Calculated properties

With r2SCAN, we obtain for AuMg3 (P6_3/mmc, #194) an enthalpy of formation of -0.4 eV/atom. With r2SCAN+rVV10, we obtain for titanous chloride (Immm, #71) an enthalpy of formation of -1.9 eV/atom. Measurements on TiCl3 (phase not stated) find a formation enthalpy of -172.3 kcal/mol (298 K, reduction equilibria). With r2SCAN+rVV10, we obtain for hydrogen fluoride (Cmcm, #63) an enthalpy of formation of -1.6 eV/atom. With r2SCAN+rVV10, we obtain for insizwaite (platinum dibismuthide) an enthalpy of formation of -0.3 eV/atom. With PBE, we obtain for Li4I3Br (I-42m, #121) an enthalpy of formation of -1.3 eV/atom. Calculations on polonium(IV) oxide (Fm-3m, #225) with r2SCAN+rVV10 yield an enthalpy of formation of -1.1 eV/atom. Experimentally, PoO2 (Fm-3m) has a formation enthalpy of -60 kcal/mol, or -0.867 eV/atom (298 K). With r2SCAN, we obtain for Fe2WTaB2 (Pmn2_1, #31) an enthalpy of formation of -0.4 eV/atom. Calculations on EuTeS3 (P2_1/m, #11) with r2SCAN+D3 yield an enthalpy of formation of -1.0 eV/atom.